Calculated properties

cubic C (space group Fd-3m), C vacancy in the core of the 30° partial dislocation of Shockley type, Burgers vector 1/6⟨112⟩, line along ⟨110⟩, glide plane (111), core structure: glide set, with its core atoms paired along the line, one defect per 10.1 Å of line by r²SCAN (remark: not checked against measurements) => charge transition level ε(+1/0) at the dislocation core, relative to the bulk VBM 0.40 eV, charge transition level ε(0/-1) at the dislocation core, relative to the bulk VBM 1.99 eV, charge transition level ε(-1/-2) at the dislocation core, relative to the bulk VBM 3.51 eV, bulk defect level (+1/0) above Ev 0.39 eV, bulk defect level (0/-1) above Ev 1.81 eV, bulk defect level (-1/-2) above Ev 4.19 eV
gaseous MnI3, name: manganese triiodide by G0W0@ωB97X-D3(BJ)//ωB97X-D3(BJ) (remark: not checked against measurements; spin-contaminated) => binding energy of occupied level 19 counted down from the HOMO, degenerate levels counted once 20.8 eV, binding energy of occupied level 20 counted down from the HOMO, degenerate levels counted once 21.3 eV, binding energy of occupied level 21 counted down from the HOMO, degenerate levels counted once 21.8 eV, binding energy of occupied level 22 counted down from the HOMO, degenerate levels counted once 22.3 eV
solid Pb(C9H10NS2)2 (C9H10NS2 has SMILES CN(Cc1ccccc1)C(=S)[S-]), crystal of discrete molecules packed in P2/c, 2 f.u. in the primitive cell by PBE0-D4//rev-vdW-DF2 (remark: the same calculation in rev-vdW-DF2 missed its lab check on differences between like compounds) => enthalpy of sublimation at 298 K 202.1 kJ/mol
w-AlN, Ca at the Al position neighboring S at the N position, charge 0, atom: S with 3 Al at 2.18 Å and 1 Ca at 2.47 Å, part of the defect by r²SCAN ΔSCF (remark: such values missed their lab check, which had only other elements) => S 2p binding energy minus that of sulfur substituting for nitrogen in charge state +1 -0.77 eV, S 2p BE shift due to initial-state effects, relative to the S-on-N defect at q = +1 -0.79 eV, core-hole screening contribution to the S 2p binding-energy shift with respect to substitutional S_N with charge +1 0.02 eV
beta-Ga2O3 (space group C2/m), Al on Ga's site next to Be on Ga's site, charge 0, spin 1/2, on the Ga site with 4 O at a mean 1.84 Å and the Ga site with 6 O at a mean 2.00 Å, about C1 symmetry by r²SCAN on HSE06 geometries => net spin magnetization summed over all Al sites 0.00 electrons, net spin magnetization summed over all Be sites -0.01 electrons, net spin magnetization summed over all Ga sites -0.02 electrons, net spin magnetization summed over all O sites 1.03 electrons
amorphous In-Zn oxide (In:Zn = 1:5), O atom (neighbours Zn at 1.94 Å (which has 3 O), Zn at 2.00 Å (4 O), Zn at 2.00 Å (4 O), Zn at 2.09 Å (4 O); 2.35 Å from the defect) at an O vacancy (charge +2; the missing O was bonded to 4 Zn; nearest metals Zn at 2.0 Å, Zn at 2.4 Å, Zn at 2.4 Å, Zn at 2.5 Å and Zn at 3.2 Å), 1 eV broadening, energy scale calibrated to ZnO's measured peak by LAK with a full core hole on r²SCAN geometries (remark: not checked against measurements; a learned potential made the glass; includes a lasting rearrangement of the glass) => O K-edge XANES peak height (absolute cross section, peak 1 of 3) 0.94 Mb, O K-edge absorption cross section at the 2nd of 3 peaks 0.82 Mb, O K-edge XANES intensity at the top of peak 3 of 3 (as a cross section) 0.44 Mb
cubic AlAs (space group F-43m), stretched along [100] with all other stress components relaxed to a constant 4 GPa hydrostatic pressure, stress and strain in excess of their hydrostatic values by r²SCAN => lowest phonon frequency at 20% tensile strain (small-supercell wavevectors, translational modes excluded, negative if imaginary) 1.99 THz, lowest phonon frequency at 25% tensile strain (small-supercell wavevectors, translational modes excluded, negative if imaginary) 1.72 THz
cubic BN (space group F-43m), C at the B position neighboring a H interstitial, charge +1, spin 1/2, about C3v symmetry, nucleus: H with 1 N at 1.04 Å and 1 C at 1.27 Å, part of the defect, 1.27 Å from the atom with the most spin by HSE06 => ¹H A-tensor principal component of least magnitude 64.2 MHz, ¹H A-tensor principal component of second-largest magnitude -157 MHz, strongest principal component of the ¹H hyperfine interaction -157 MHz
H interstitial in 3:1:2 (In:W:Zn) amorphous In-W-Zn oxide, structure 3, 155 atoms per cell by HSE06 + transition-state theory with r²SCAN prefactors (remark: a learned potential made the glass; the activation energy is too high, to judge by measurements on In-Ga-Zn oxides) => log D (base 10, D in cm²/s) for the +1 charge state at 100 °C -18.3, log D (base 10, D in cm²/s) for the +1 charge state at 200 °C -14.6, log D (base 10, D in cm²/s) for the +1 charge state at 300 °C -12.3, log D (base 10, D in cm²/s) for the +1 charge state at 400 °C -10.7
one Se atom on free-standing graphene with a single C vacancy whose 3 rim atoms are replaced by N, atom at the site where it lands by RPBE-D3(0) on r²SCAN+rVV10 geometries => net spin magnetic moment μs 1 μB
bare monoclinic HfO2(-111), F atom (bonded to C; one of 2 alike) of intact adsorbed CHF3, coverage 0.76 per nm² by r²SCAN ΔSCF on r²SCAN+rVV10 geometries (remark: its lab check passed, but had no case like this) => F 1s binding energy (referenced to the vacuum level of the adsorbate-free surface, calibrated to one measured line) 694.19 eV
clean Co(0001), Cl atom (bonded to 3 Co of the surface) of the adsorbed product of the step TiCl4 → TiCl3* + Cl*, surface coverage 1.19 nm⁻² by RPBE ΔSCF on r²SCAN+rVV10 geometries (remark: its lab check passed, but had no case like this; the product may have lower forms) => Cl 2p3/2 BE (vs. EF, one-point calibration to experiment) 198.66 eV
fluorinated bixbyite In2O3(111), F areal density 3.4 × 10¹⁴ cm⁻², ligand transfer F* + HI → I* + HF, which hands I to a top In atom (originally bonded to 3 O and 3 F), surface area of 1.78 nm² per cell by ωB97M-V//r²SCAN+rVV10 (remark: r2SCAN+rVV10 missed its lab check on barriers; the reagent may bind far more strongly at the surface's O) => activation energy from the adsorbed state 0.70 eV, maximum energy climb along the path through desorption, from any state to a later one 1.02 eV
C-type Y2O3, Ca at the Y position neighboring F at the O position, charge -1, spin 1/2, on the Y site with 6 O at a mean 2.28 Å, about C1 symmetry, nucleus: O with 4 Y at 2.21 to 2.28 Å, 2.25 Å from the atom with the most spin by DD-PBE0 on HSE06 geometries (remark: the sign means little, as η is near 1) => nuclear quadrupole coupling constant of ¹⁷O 0.86 MHz
gaseous BMe2(NEtMe), name: (ethylmethylamino)dimethylborane by binary-encounter-Bethe (BEB) theory on G0W0 levels//ωB97X-D3(BJ) (remark: this method missed its lab check) => maximum total electron ionization cross section σ_max 19.8 Å²
HfO2/SiO2 bilayer on (001)-oriented Si0.75Ge0.25 epitaxially strained to the Si lattice, Si atom (bonded to 1 N at 1.84 Å, 2 Si at 2.38 to 2.49 Å and 1 Ge at 2.53 Å; bonded to the added N; 1.8 Å into the Si0.75Ge0.25 from the Si0.75Ge0.25/SiO2 interface at the channel's upper face) at N on Si's site with added H (charge 0; 3.2 Å into the Si0.75Ge0.25 from the Si0.75Ge0.25/SiO2 interface at the channel's upper face) in a stack by HSE06 ΔSCF (remark: atoms' shifts narrowly missed their lab check; one small model of the interface; the alloy is an ordered stand-in; the frozen core made Si's shifts 12% too large in test molecules) => Si 2p core-level shift (CLS) from the mean binding energy inside the Si0.75Ge0.25 in the absence of the defect 0.97 eV